DFT results

HSE gives the RhSiTe(010) surface (P21/c) (outermost layer Si, subsurface Te, from the bulk band edges) an EA of 4.58 eV.

r2SCAN+rVV10 with HSE06 band edges predicts that a Sr-on-Ag substitution in AgCaLaTe3 (P21/m) (in the growth that favours it most) has a defect formation energy at the valence band maximum (q = +1) of 1.95 eV and a defect formation energy at the valence band maximum (q = 0) of 3.17 eV.

r2SCAN+rVV10 with HSE06 band edges predicts that N on Se's site in CdIn4P4Se (R3m) has an ε(0/−) − Ev of 0.06 eV and an Ec − ε(0/−) of 1.19 eV.

HSE predicts that the O3W(102) surface (P21/c) (outermost layer O, subsurface O and W, from the bulk band edges) has a valence band maximum below the vacuum level of 9.83 eV.

r²SCAN predicts that a neutral Hg vacancy in stannite Cu2HgGeS4 (I-42m) (Hg-rich) has a formation enthalpy of 0.70 eV.

r2SCAN with HSE06 band edges predicts that a Cu-on-Zr substitution in O2Zr (P42/nmc) (remark: further charges may be stable) has a free-to-bound emission linewidth at 300 K (electron capture in charge state -1) of 0.58 eV.

r²SCAN gives a neutral O vacancy in La2SiO5 (P21/c) (site 4e at 0.41 0.74 0.05, O-rich) a formation enthalpy of 5.80 eV.

r2SCAN+rVV10 predicts that the Se3Sn2Sr(001) surface (Immm) (outermost layer a half layer of SrSe, subsurface SnSe) has a specific surface energy of 0.59 J/m^2.